beta-quartz O<sub>2</sub>Si | MPB, on r2SCAN with the gap of HSE06 | min. wavelength for anomalous dispersion (negative β<sub>2</sub>) in a waveguide 880 nm
Be2SiS4 (I-4) | MPB, on r2SCAN+rVV10 with the gap of HSE06 | min. wavelength for anomalous dispersion (negative β<sub>2</sub>) in a waveguide 580 nm
rhombohedral BaCdS<sub>2</sub> (R-3m) | MPB, on r2SCAN with the gap of HSE06 | min. wavelength for anomalous dispersion (negative β<sub>2</sub>) in a waveguide 703 nm
chalcopyrite BeCN2 (I-42d) | MPB, on r2SCAN with the gap of HSE06 | min. wavelength for anomalous dispersion (negative β<sub>2</sub>) in a waveguide 412 nm
orthorhombic Al<sub>6</sub>O<sub>20</sub>SiTe<sub>3</sub> (Cmmm) | MPB, on r2SCAN with the gap of HSE06 | min. wavelength for anomalous dispersion (negative β<sub>2</sub>) in a waveguide 547 nm
monoclinic B<sub>5</sub>GeSi (C2) | MPB, on r2SCAN with the gap of HSE06 (remark: the shortest wavelength that was tried) | min. wavelength for anomalous dispersion (negative β<sub>2</sub>) in a waveguide 697 nm
Mg2CdTe3 (Imm2) | MPB, on r2SCAN+rVV10 with the gap of HSE06 | min. wavelength for anomalous dispersion (negative β<sub>2</sub>) in a waveguide 831 nm
2H-CuO<sub>2</sub>Sc (P6<sub>3</sub>/mmc) | MPB, on r2SCAN with the gap of HSE06 | min. wavelength for anomalous dispersion (negative β<sub>2</sub>) in a waveguide 773 nm